BeHgZnS3 (Imm2, No. 44) by DSH → calculated minimum vertical band gap 2.839 eV
HfPt2Se5Te (P3m1, No. 156), -2.4% (0001) biaxial strain by vdW-DF3-opt2 → N(E) within ~0.2 eV of EF 0.160 states/eV per atom, strain energy Es 11.71 meV/atom, average in-plane stress (tensile positive) -3.214 GPa
Sn3S2Se4 (Cm, No. 8), +1.5% (001) biaxial strain by HSE06+D3(BJ) → calculated energy gap 1.47 eV
Ta4InC2P (P-6m2) by DFT (PBEsol) (remark: without LO-TO splitting) → top zone-centre optical mode 666 cm^-1